[r²SCAN+rVV10] low-cristobalite SiO₂ (101) facet terminated by single silanols at 4.9/nm², C atom (in a molecule with no bond to the surface; bonded to 3 H and C; C-C 1.52 Å) of intact adsorbed Zr(NEtMe)4, coverage = 0.61/nm2 (remark: at best metastable, as a reacted form is lower): bond length C-H = 1.09 Å, height above the adsorbate-free surface's top heavy atom = 5.5 Å